When a neutral vacant Ge site (site 4 of 4) in SnGe₄ (C2/m) (cell size N_atoms = 30) is calculated with mBEEF, the density of states within about 0.4 eV of the Fermi level is 0.221 states/eV per atom.
When a neutral vacant P site (next to 4 Ga) in Ga₇AlN₆P₂ (P3m1) (cell size N_atoms = 48) is calculated with optB88-vdW, the density of states within about 0.4 eV of the Fermi level is 0.088 states/eV per atom.
When Ge substituting for Al in Ca2PdAl3 (R-3m) (1 in 12) is calculated with DFT (PBEsol), the substitution energy is -0.4 eV.
We ran rigid-ion Morse (force field) on SrCa₃Zr₄O₁₂ (P4̄2m) and found that its highest zone-centre vibration of the computed cell is 965.3 cm⁻¹.